DFT results

V3C2 (space group Cmcm)
functional: r²SCAN
formation energy: -0.64 eV atom⁻¹

orthorhombic W2IrRh3Al2 (space group #65)
functional: SCAN
remark: doubtful: it includes the strain energy of another functional's geometry
formation energy: -0.75 eV atom⁻¹

ZrTi5AlSb2 (space group Amm2)
functional: r²SCAN+SOC
remark: doubtful: it includes the strain energy of another functional's geometry
formation energy: -0.45 eV atom⁻¹

orthorhombic Li5PS4Cl2 (space group #38)
functional: LDA
remark: doubtful: it includes the strain energy of another functional's geometry
formation energy: -1.36 eV atom⁻¹

monoclinic Au2Zn2F7 (space group #12)
functional: HSE06
remark: doubtful: it includes the strain energy of another functional's geometry
formation energy: -1.56 eV atom⁻¹

cubic TiNi2Al (space group #225)
functional: r²SCAN
formation energy: -0.64 eV atom⁻¹

tetragonal Sc2Ir4SnGe (space group #129)
functional: LDA
remark: doubtful: it includes the strain energy of another functional's geometry
formation energy: -0.73 eV atom⁻¹

monoclinic MnSnS4 (space group #10), FM
functional: BEEF-vdW
remark: doubtful: it includes the strain energy of another functional's geometry
formation energy: -0.48 eV atom⁻¹

monoclinic NbPdNi2Si4 (space group #6)
functional: LDA
remark: doubtful: it includes the strain energy of another functional's geometry
formation energy: -0.51 eV atom⁻¹

trigonal Hf2Zr2S7Se (space group #156)
functional: MACE-MPA-0+D3(BJ) (machine-learned potential)
formation energy: -1.63 eV atom⁻¹

monoclinic Cu2B2SSe3 (space group #7)
functional: MS0
remark: doubtful: it includes the strain energy of another functional's geometry
formation energy: -0.18 eV atom⁻¹

monoclinic C6H6N2O4S (space group #9)
functional: r²SCAN+D4
formation energy: -0.28 eV atom⁻¹

tetragonal CoPt2Ni5 (space group #139)
functional: PET-OMat-S (machine-learned potential)
formation energy: -0.02 eV atom⁻¹

Ti2SiGe (space group Pmmm)
functional: LAK
formation energy: -0.38 eV atom⁻¹

tetragonal MnFe5Ga4 (space group #123)
functional: HSE06
remark: doubtful: it includes the strain energy of another functional's geometry
formation energy: 0.37 eV atom⁻¹

orthorhombic Hf3Ta3Si4 (space group #38)
functional: optB88-vdW
remark: doubtful: it includes the strain energy of another functional's geometry
formation energy: -0.66 eV atom⁻¹